Task: estimate the PBE result for Al3Ni2Lu [P6/mmm, hexagonal].
Answer: magnetic moment 0.00 μB/atom